Calculated properties

a shorted capacitor of wurtzite Al0.67Sc0.33N (0001) on Ti-ended TiN(111) and under W(110) (8 cation planes thick, ordered alloy with zigzag chains of the rarer cation, rock-salt TiN and bcc W strained to fit the film, abrupt single-domain model) was studied in RPBE on r²SCAN+rVV10 geometries (remark: not checked against measurements; the bottom electrode is strained by up to 5.6%), where its ΦBn(P↑) − ΦBn(P↓), averaged over both interfaces equals -0.29 eV and its energy difference between polarization states (up minus down) equals -0.98 J/m². gaseous SiMe2Cl (name: chlorodimethylsilicon) was studied in binary-encounter-Bethe (BEB) theory on G0W0 levels//ωB97X-D3(BJ) (remark: not checked against measurements), where its total ionization cross section at an incident electron energy of 10 eV equals 0.267 Å², its total ionization cross section at an incident electron energy of 12 eV equals 0.648 Å², its total ionization cross section at an incident electron energy of 15 eV equals 2.10 Å², its total ionization cross section at an incident electron energy of 20 eV equals 5.42 Å², its total ionization cross section at an incident electron energy of 30 eV equals 9.80 Å² and its total ionization cross section at an incident electron energy of 50 eV equals 13.0 Å². cubic BN (F-43m) with Ge on 3.12% of the B sites (2.7×10²¹ cm⁻³) (periodic array of neutral dopants, at the undoped r2SCAN lattice, no spin-orbit coupling) was studied in LAK on r²SCAN geometries (remark: not checked against measurements), where its εF − εc for rigid undoped-host bands at matched electron concentration equals 0.721 eV and its Fermi-level DOS of the undoped crystal in the rigid-band approximation (RBA) at the same electron density n equals 6e+21 per eV per cm³. perovskite CaTiO3:Sr,Hf (2 Sr_Ca + 2 Hf_Ti per 8 f.u.) (Cc structure, single quasi-random supercell, no applied stress, pseudo-cubic axes a, b, c from shortest to longest) was studied in PBEsol on r²SCAN+rVV10 geometries (remark: not checked against measurements), where its average BEC of Sr along a equals 2.44 e, its mean strontium dynamical effective charge along the b axis equals 2.44 e, its site-averaged BEC of Sr along c equals 2.61 e, its average BEC of Ca along a equals 2.49 e, its mean calcium dynamical effective charge along the b axis equals 2.49 e and its site-averaged BEC of Ca along c equals 2.56 e. Within optB88-vdW//rev-vdW-DF2, the reaction Pt(acac)2(g) + 6/5 (CH3)2NNH2(g) → Pt(s) + 6/5 CH3NCH2(g) + 12/5 C2H2(g) + 6/5 HCN(g) + 4 CO(g) + 29/5 H2(g) (acac: acetylacetonate) (remark: this method missed its lab check, putting depositions too far uphill) is found to have a reaction energy without zero-point or thermal corrections of 12.57 eV, a Gibbs reaction energy at 200 °C, all gases at 1 bar each of 1.98 eV, a Gibbs reaction energy at 300 °C, all gases at 1 bar each of 0.17 eV and a Gibbs reaction energy at 400 °C, all gases at 1 bar each of -1.66 eV. Within HSE06 on r²SCAN geometries, an O atom (bonded to 1 In and 3 Zn; 2.74 Å from the defect) at interstitial H (charge -1; as H on metal; nearest metals Ga at 1.6 Å, In at 1.9 Å, Zn at 2.7 Å, Zn at 3.0 Å and Ga at 3.2 Å) in a-InGaZnO (In:Ga:Zn = 2:1:3) (remark: such values missed their lab check; a learned potential made the glass; usually not the lowest form at this charge) is found to have a C_Q(¹⁷O) of 2.25 MHz. The complex formed by vanadium on the Si site and a C interstitial in 4H-SiC (4H polytype, charge 0, spin 1/2, on the quasi-cubic site of Si, about Cs symmetry, nucleus: Si with 4 C at 1.84 to 1.90 Å, 3.13 Å from the atom with the most spin, mean of 2 alike) was studied in PBEsol on HSE06 geometries, where its local spin population from Voronoi analysis equals 0.004 electrons. Si interstitial in a-NbN (initially placed in the largest voids and relaxed, averaged over sites) was studied in r²SCAN (remark: not checked against measurements; a learned potential made the glass; the glass settled further at some sites), where its heat of solution relative to bulk Si equals 0.63 eV. Within detailed balance with unit sticking on optB88-vdW//rev-vdW-DF2, chd adsorbed on Ir(100) (chd: 1,3-cyclohexadiene) (remark: the same calculation in rev-vdW-DF2 missed its lab check on binding energies) is found to have a log10 k_des(200 °C) in s⁻¹ of -11.6, a log10 k_des(300 °C) in s⁻¹ of -6.3 and a log10 k_des(400 °C) in s⁻¹ of -2.7. Within DD-r²SCAN, Ca on La's site in rhombohedral LaAlO3 [R-3c] (in its lowest form at each charge) (remark: rough, as the host's stress is far from linear; not checked against measurements) is found to have a relaxation volume of the defect with charge 0 of -1.6 Å³. F on O's site next to Zn on In's site in bixbyite In2O3 [Ia-3] (charge +1, spin 1/2, on the In site with 6 O at a mean 2.19 Å, about C1 symmetry, nucleus: In with 6 O at 2.17 to 2.22 Å, 2.22 Å from the atom with the most spin) was studied in HSE (remark: the isotropic part lacks core polarization), where its Fermi contact hyperfine parameter a of ¹¹⁵In equals -74.3 MHz and its axial component of the ¹¹⁵In hyperfine tensor, (A∥ − a_iso)/2 equals -0.56 MHz. Within GGA-PBEsol, Zn-for-Ir substitution at the Σ5 (310)[001] symmetric tilt grain boundary in IrAl of CsCl type (areal solute density 1/0.85 nm⁻²) (remark: not checked against measurements) is found to have an energy of the solute at its most stable segregation site minus that on a substitutional site in bulk IrAl of -1.07 eV. An N atom (in C8H23N2Si; bonded to H, 2 C and Si) of reacted SiH2(NEt2)2 (turned into C8H23N2Si (with H from the slab, on Ru)) on H-covered Ru(0001) (θ = 1 ML, fcc sites) (coverage = 0.63/nm2) was studied in PBEsol ΔSCF on r²SCAN+rVV10 geometries (remark: not checked against measurements; other products may be lower), where its core-level N 1s binding-energy shift (relative to N bonded to 2 C and Si in gaseous SiH2(NEt2)2, after adding the adsorbate-free surface's work function) equals 2.19 eV. The band of the antisymmetric Hf-Cl stretch of Cl bonded to Hf (2 modes per cell) at the reacting site after the step O-H* + HfCl4 → O-HfCl3* + HCl on β-Si3N4(0001) with 6.0 OH and 6.0 NH per nm² (1.5 nm² cell) was studied in HSE06-D3(BJ) (remark: not checked against measurements; the product may have lower forms; less sure, as it couples to atoms that were held), where its infrared band strength per cell for out-of-plane polarisation equals 15 km/mol. Within DD-PBE0 on HSE06 geometries, Sc on the Zr site in monoclinic ZrO2 [P21/c] (charge +1, spin 1, about C1 symmetry, nucleus: O with 2 Zr at 2.04 to 2.08 Å and 1 Sc at 2.17 Å, 2.57 Å from the atom with the most spin) (remark: a lower, rearranged state exists) is found to have a ¹⁷O A_iso of -6.94 MHz, an anisotropic part b of the ¹⁷O hyperfine interaction (A∥ = a_iso + 2b) of -7.58 MHz, a quadrupolar coupling constant χ of oxygen-17 of -1.63 MHz and a local spin population from Voronoi analysis of 0.091 electrons. The reaction Ge-H* + BCl3 → Ge-Cl* + BHCl2 (ligand's swap with surface hydrogen) on H-terminated Ge(100)-(2×1) with one H per dimer atom (1.28 nm² supercell) was studied in transition-state theory on ωB97M-V//r²SCAN+rVV10 (remark: not checked against measurements), where its log₁₀ of the first-order rate constant for reaction from the adsorbed state, in s⁻¹, at 300 °C equals 8.2 and its log₁₀ of the first-order rate constant for reaction from the adsorbed state, in s⁻¹, at 400 °C equals 8.9. O-vacancy defect near the interface between HfO2 and GaN(0001) (1.5 Å into the amorphous HfO2 from interface 2, the N face, (000-1), of GaN against HfO2, total charge +1, reaction: H in the O vacancy → the vacancy + H on a nearby anion) was studied in r²SCAN + transition-state theory with a kT/h prefactor (remark: one path at one site in one model; not checked against measurements), where its log10 kf (kf in s⁻¹, ZPE-corrected) at 125 °C equals -11.0, its log10 kf (kf in s⁻¹, ZPE-corrected) at 400 °C equals -1.0, its decadic logarithm of the ZPVE-corrected rate constant of the reverse reaction in s⁻¹ at 125 °C equals 10.5 and its decadic logarithm of the ZPVE-corrected rate constant of the reverse reaction in s⁻¹ at 400 °C equals 11.7. Within r²SCAN+rVV10//rev-vdW-DF2, Si3H8* dissociation to SiH3SiHSiH3* + H* on the (112) face of Si-terminated tetragonal WSi2 carrying 4.8 CH3 per nm² (supercell area of 1.24 nm²) (remark: the same calculation in rev-vdW-DF2 missed its lab check on clean surfaces' barriers; the barrier may be too high, as the path starts above the reactants' lowest state; the surface itself rearranges; the layer rearranges into a higher form than its reference, and a lower one may exist) is found to have an intrinsic activation energy of the surface step, from the adsorbed reactant of 1.40 eV, an ETS relative to the gas-phase reactant of 1.01 eV and a ΔEa,app (covered − clean), with gas-phase reference states of 1.21 eV. Within r²SCAN on HSE06 geometries, the Hf–S complex (Hf_{Al}–S_{N}) in wurtzite AlN [P63mc] (charge +1, spin 1/2, about Cs symmetry, nucleus: N with 3 Al at 1.86 to 1.88 Å and 1 Hf at 2.11 Å, 2.11 Å from the atom with the most spin) is found to have a ¹⁴N NQCC of -0.66 MHz and a local spin population from Voronoi analysis of 0.054 electrons. The In–In complex (In_{Sn}–In_{Sn}) in cassiterite (SnO2) (charge -1, spin 1/2, about Cs symmetry, nucleus: In with 6 O at 2.09 to 2.25 Å, part of the defect, 2.25 Å from the atom with the most spin) was studied in DD-PBE0 on HSE06 geometries (remark: the isotropic part lacks core polarization), where its Fermi contact hyperfine parameter a of ¹¹⁵In equals -54.6 MHz and its axial component of the ¹¹⁵In hyperfine tensor, (A∥ − a_iso)/2 equals -1.85 MHz. Within r²SCAN, a Ga atom (bonded to 5 O at 1.90 to 1.96 Å) in non-crystalline Ga-Zn oxide of metal composition Ga:Zn = 5:1 (no defects, quench #3) (remark: such values missed their lab check; a learned potential made the glass) is found to have a ⁷¹Ga quadrupolar coupling constant C_Q of 19.0 MHz and an EFG asymmetry parameter η of 0.05. An ordered monolayer of the amine C18H39N (R-NH2 → RNH2*, R = octadecyl) on clean (10-10) facet of GaN (molecules packed at 4.06 per nm², 2 to a cell) was studied in rev-vdW-DF2 (remark: not checked against measurements; protons moved, so the layer isn't quite the equation's product), where its energy of reaction per attached molecule starting from the unfunctionalised substrate and the gas (negative if downhill) equals -3.31 eV and its area-normalized reaction energy with respect to the uncoated substrate and the vapor (negative values favorable) equals -13.4 eV/nm². Sr on Hf's site next to Ta on Hf's site in HfZrO4 [Pc] (polar orthorhombic phase, Hf and Zr in alternate (001) planes, charge -2, spin 1/2, about C1 symmetry, nucleus: O with 1 Ta at 2.02 Å, 2 Zr at 2.09 to 2.19 Å and 1 Sr at 2.48 Å, 2.02 Å from the atom with the most spin) was studied in HSE, where its oxygen-17 hyperfine interaction tensor eigenvalue closest to zero equals -1.61 MHz, its principal component of A(¹⁷O) with the second-largest magnitude equals 4.66 MHz, its ¹⁷O A-tensor eigenvalue of largest magnitude equals 6.62 MHz and its A_iso^core(¹⁷O) equals -0.16 MHz. An O vacancy (charge +2; 6.2 Å into the amorphous SiO2 from the interface; nearest its centre are Si at 2.1 Å, O at 2.3 Å and O at 2.5 Å) in a stack of HfO2 (monoclinic, (001) orientation) on SiO2 (amorphous) was studied in PBEsol on HSE06 geometries (remark: atoms' shifts narrowly missed their lab check; one small model of the interface; includes a wider rearrangement of the stack; atoms move off their sites), where its defect-induced chemical shift of the oxygen 1s binding energy (initial state, one atom, 2nd highest value among 3 environments at 2.8 Å from the defect centre) equals 1.05 eV, its defect-induced chemical shift of the oxygen 1s binding energy (initial state, one atom, highest value among 3 environments at 2.8 Å from the defect centre) equals 2.14 eV, its defect-induced O 1s BE shift in the initial-state approximation (one atom, 3.0 Å from the defect center) equals 0.91 eV, its initial-state contribution to the defect-induced Si 2p binding-energy shift ΔEB of an individual atom 3.2 Å from the defect center (algebraically lower of 2 distinct shifts at that distance) equals 0.75 eV, its initial-state Si 2p core-electron binding energy shift (ΔCEBE) induced by the defect on one atom lying 3.2 Å from its centre, the higher in value of 2 classes at that radius equals 1.32 eV and its defect-induced Si 2p BE shift in the initial-state approximation (one atom, 3.6 Å from the defect center) equals 1.05 eV. Within DLPNO-CCSD(T)/CBS//B3LYP-D4 plus ωB97M-V/SMD solvation, the reaction of SiF2(OH)(CH3) with H3PO4 in aqueous solution to form CH4 and SiF2(OH)(OP(O)(OH)2) (purely implicit solvation in pure water, undissociated molecules at 1 M) (remark: checked against only a few measurements) is found to have a reaction Gibbs energy ΔrG at 25 °C of -71.4 kJ/mol. the reaction 1/2 [CoCl2]2(g) + 22/3 SiH2Cl2(g) → CoSi2(s) + 2/3 SiCl4(g) + 14/3 SiHCl3(g) + 5 H2(g) was studied in r²SCAN+rVV10//rev-vdW-DF2 (remark: this method missed its lab check, putting depositions too far uphill), where its reaction energy without zero-point or thermal corrections equals -3.68 eV, its Gibbs reaction energy at 200 °C, all gases at 1 bar each equals -4.47 eV, its Gibbs reaction energy at 300 °C, all gases at 1 bar each equals -4.59 eV and its Gibbs reaction energy at 400 °C, all gases at 1 bar each equals -4.73 eV. H* on Si-terminated TaSi2(10-12) with Cl preadsorbed at a coverage of 9.2 nm⁻² (supercell area of 1.53 nm²) was studied in rev-vdW-DF2 (remark: the surface itself rearranges; the layer has a lower arrangement that the search missed; may include a further rebuilding of the surface; the layer is metastable), where its net adsorbate charge (Bader partitioning of the electron density) equals -0.58 e, its Δφ on adsorption equals 0.00 eV and its highest harmonic vibrational frequency of the adsorbate equals 1592 1/cm. Within ωB97M-V/SMD//B3LYP-D4 with no outer waters, Ga(C7H6N2)(OH)(H2O)4²⁺ (aq) (octahedral, singlet, ligand bound by 1 ring N, protonated at ring N; ligand, in any protonation state: benzimidazole) is found to have an intrinsic atomic orbital (IAO) charge of the Ga atom of 1.32 e, an intrinsic atomic orbital charge on the benzimidazole ligand of 0.35 e, an IAO charge on the hydroxide ligand of -0.55 e, a mean IAO partial charge on the H₂O ligands of 0.22 e and a net atomic charge of the most positive H from IAO population analysis of 0.447 e. Within RPBE-D3//r²SCAN+rVV10, dicobalt hexacarbonyl tert-butylacetylene adsorbed on α-cristobalite SiO2(101) with 4.9 F per nm² (molecular adsorbate, areal density 0.61 nm⁻²) (remark: not checked against measurements) is found to have a ΔE_ads (negative means binding) of -0.62 eV. Within HISS + one-dimensional multiphonon theory with HSE06 coupling, antisite Ga on the As sublattice in zinc-blende GaAs (total magnetic moment 1 μB for q = -1 and 0 μB for q = -2) (remark: such values missed their lab check badly, and real capture can be far faster) is found to have a σn (direct multiphonon, 300 K, q = -1) of 4.6e-20 cm². Within PBEsol ΔSCF on r²SCAN+rVV10 geometries, a surface O atom (bonded to 2 Ga, and to Si of the adsorbate; 0.6 Å below the adsorbate-free surface's top heavy atom) beside the adsorbed product of the step O-H* + Si2Cl6 → O-Si(SiCl3)Cl2* + HCl (SiCl3 = trichlorosilyl) on hydroxylated (010) surface of β-Ga2O3 with OH densities of 5.8 nm⁻² (terminal) and 5.8 nm⁻² (bridging) (coverage = 0.73/nm2) (remark: its lab check passed, but had no case like this; the product may have lower forms) is found to have an O 1s BE (vs. E_vac of the adsorbate-free surface, one-point calibration to experiment) of 536.29 eV and a XPS chemical shift of O 1s from the substrate component of 0.52 eV. Within HSE06 ΔSCF, a Si atom (bonded to 1 H at 1.47 Å, 1 N at 1.71 Å and 2 Si at 2.33 to 2.35 Å; bonded to the added H; 1.2 Å into the Si from the interface) at interstitial H (charge 0; spin moment 1 μB; at the interface) in a stack of Si4O5N2/Si(001) interface (remark: atoms' shifts narrowly missed their lab check; one small model of the interface; the mean of any spin-split line; atoms move off their sites; the frozen core made Si's shifts 12% too large in test molecules) is found to have a XPS binding-energy shift of Si 2p from the same atom's defect-free value of -0.98 eV.